Within r²SCAN molecular dynamics, the recoil ejection of NH3 from the surface of (100)-oriented TiN with 16.8 × 10¹⁴ hydrogen atoms/cm² added to its bare surface (individual trajectory after a 1.636 eV surface-normal kick toward the vacuum on NH3 as a whole, linked to the slab by 1 N–Ti bond, its N located 0.49 Å below the uppermost atom, 0.71 nm² cell at 0 K) (remark: may be off, as the trajectory didn't conserve energy well) is found to have a mag. moment on the NH3 (atomic spheres, 13.3 fs) of 0.00 μ_B, a mag. moment on the NH3 (atomic spheres, 28.3 fs) of 0.00 μ_B, a mag. moment on the NH3 (atomic spheres, 49.3 fs) of 0.00 μ_B, a mag. moment on the NH3 (atomic spheres, 76.3 fs) of 0.00 μ_B and a mag. moment on the NH3 (atomic spheres, 106.3 fs) of 0.00 μ_B.